First-principles data

Task: estimate the r²SCAN+rVV10 result for MnGeI4 (space group C2/m).
Answer: bulk modulus 19 GPa

Task: estimate the GGA-PBEsol result for WIn<sub>6</sub>O<sub>12</sub> (space group R-3).
Answer: bulk modulus 165 GPa

Task: estimate the r²SCAN+U result for RhCr<sub>8</sub>Sc<sub>7</sub>Te<sub>8</sub>O<sub>48</sub> (space group P-1).
Answer: bulk modulus 181 GPa

Q: What does r²SCAN+rVV10 give for SnKO<sub>2</sub> (space group P-1)?
A: The bulk modulus is 39 GPa.

In experiments on IrTe2 (P-3m1), the bulk modulus is 126 GPa.
Task: estimate the r²SCAN+rVV10 result for IrTe<sub>2</sub> (space group C2/m).
Answer: bulk modulus 101 GPa

Task: estimate the r²SCAN result for Pt<sub>9</sub>Mn<sub>2</sub>Ta (space group P4/mmm).
Answer: bulk modulus 242 GPa

Experiment gives V2O5 (Pmmn) a bulk modulus of 50 GPa.
Q: What does r²SCAN+rVV10 give for V<sub>2</sub>O<sub>5</sub> (space group C2/m)?
A: The bulk modulus is 78 GPa.

Q: What does r²SCAN+D4 give for Ta2Se (space group P4/nmm)?
A: The bulk modulus is 79 GPa.

Q: What does r²SCAN give for Ga<sub>2</sub>Sc<sub>5</sub>O<sub>2</sub> (space group Imma)?
A: The bulk modulus is 95 GPa.

Q: What does r²SCAN give for SnRhTh (space group P-62m)?
A: The bulk modulus is 129 GPa.

Task: estimate the r²SCAN+rVV10 result for HgAg<sub>2</sub>GeTe<sub>3</sub>Se (space group Cm).
Answer: bulk modulus 38 GPa

Task: estimate the r²SCAN result for Zr<sub>2</sub>LiN<sub>3</sub> (space group Cmcm).
Answer: bulk modulus 124 GPa